LaCoNiGe2 (space group I-4m2, no. 119) by r2SCAN -> unscreened intraband plasma energy 4.45 eV, smallest principal Drude plasma energy ħω_p 4.06 eV, lowest plasmon energy 14.99 eV, solar absorptance α_s (opaque) 50 %, daylight transmittance of a 10 nm film 35 %, spectral width of the indefinite-permittivity range 0.00 eV